Calculated properties

Within r²SCAN, Ag diffusion along the coincidence interface of Cu(111) with N-terminated wurtzite AlN(000-1) (coincidence-site match of 13:9 surface cells, θ = 13.9°, AlN strain -2.2%, -2.2%) (remark: this method missed its lab check; an idealized interface; the cell's two interfaces act on each other across the thin layer) is found to have a migration barrier of the pair of substitutional Ag and a vacancy on Cu sites (along [-101]) of 1.34 eV, a migration barrier of the pair of substitutional Ag and a vacancy on Cu sites (along [1-21]) of 1.34 eV, a migration barrier of the Ag interstitial or interstitialcy (along [-101]) of 0.86 eV and a migration barrier of the Ag interstitial or interstitialcy (along [1-21]) of 0.86 eV.